First-principles data

When O12 P3 Ti2 Tl1 (space group R-3c, no. 167) is calculated with r2SCAN, the ion-clamped dielectric constant (r²SCAN) is 3.93.

When Hf1 O3 Pb1 (space group R3c, no. 161) is calculated with r2SCAN, the ion-clamped dielectric constant (r²SCAN) is 5.52.